First-principles data

r2SCAN gives Au2CoFe6 [P4/nmm] (remark: the magnetic order is undecided) a magnetization M of 2.03 μB per atom.